Calculated properties

| compound | case | method | remark | result |
|---|---|---|---|---|
| Sr-Nb co-doped m-HfO2 (P21/c), 6.25 cat% Sr and 12.5 cat% Nb | fully relaxed, single Hf26Nb4Sr2O64 SQS | GGA-PBEsol | not checked against measurements | mean optical permittivity 5.15 |
| transition state in the aqueous oxidation of the Si-Ge bond of SiH(GeH3)2-GeH3 (a cluster model of SiGe) by peracetic acid with HF | 3 further explicit waters, etchant at 1 mol/L, its parts already together, one-step oxidation; at this point: Si-O forms, Ge-O forms, Si-Ge breaks, O-O breaks and 2 H transfers | ωB97M-V/SMD//B3LYP-D4 | - | Si-Ge Wiberg bond order (bond to the leaving group) 0.77; intrinsic atomic orbital charge on the central Si 0.47 e; intrinsic atomic orbital charge on the leaving Ge 0.19 e; Si-O Wiberg bond order (forming bond) 0.41 |